Calculated properties

When InMg5Zn (P4/mmm) is calculated with r2SCAN meta-GGA, the bulk resistivity at room temperature is 7 uOhm cm.
When AuMgSr2 (R3m) is calculated with DFT (PBEsol), the bulk resistivity at room temperature is 27 uOhm cm.
When CGe3 (R3m) (ε_[11-20] = -1.5%, uniaxial) is calculated with r2SCAN meta-GGA (remark: doubtful), the bulk resistivity at room temperature is 59 uOhm cm.
In experiments on unstrained NiSi (Pnma), the resistivity is 14 μΩ cm. When MnP-type NiSi (Pnma) (ε_[001] = -1%, uniaxial) is calculated with DFT (PBEsol), the bulk resistivity at room temperature is 8 uOhm cm.
We ran r2SCAN meta-GGA on LiRu2B2 (P4/mbm) and found that its bulk resistivity at room temperature is 37 uOhm cm.
When Mo2N3Ti2 (I4/mmm) is calculated with DFT (PBEsol), the bulk resistivity at room temperature is 19 uOhm cm.
We ran r2SCAN meta-GGA on MoSi8VW2 (Pmmm) and found that its bulk resistivity at room temperature is 26 uOhm cm.
We ran DFT (PBEsol) on C3V4 (C2/m) and found that its bulk resistivity at room temperature is 21 uOhm cm.
When Ag2NbZr3 (P4/mmm) is calculated with DFT (PBEsol), the bulk resistivity at room temperature is 49 uOhm cm.
We ran r2SCAN meta-GGA on AuCuNi4Sn2 (Amm2) and found that its bulk resistivity at room temperature is 14 uOhm cm.
When CaIn2Pd4Y (P-6m2) is calculated with DFT (PBEsol), the bulk resistivity at room temperature is 13 uOhm cm.
We ran r2SCAN meta-GGA on Au2GaSb (R3m) and found that its bulk resistivity at room temperature is 17 uOhm cm.
We ran DFT (PBEsol) on AsSc2 (P4/nmm) and found that its bulk resistivity at room temperature is 37 uOhm cm.
We ran DFT (PBEsol) on AlBa2Ca (P4/mmm) and found that its bulk resistivity at room temperature is 63 uOhm cm.
We ran r2SCAN meta-GGA on Ag2Al6Cu (P-3m1) and found that its bulk resistivity at room temperature is 7 uOhm cm.
We ran DFT (PBEsol) on AuCuIrTi (Pmmm) (same cell size and shape as TiIrRhCu) and found that its bulk resistivity at room temperature is 20 uOhm cm.